{"compound": "cubic OsAl", "space_group": "Pm-3m", "system": "free-standing (110) slab, 2.97 nm thick,, 14-layer slab", "method": "PBEsol on rescaled r²SCAN geometries", "remark": "this method missed its lab check on elements' work functions", "workfunction ϕ [eV]": 4.97}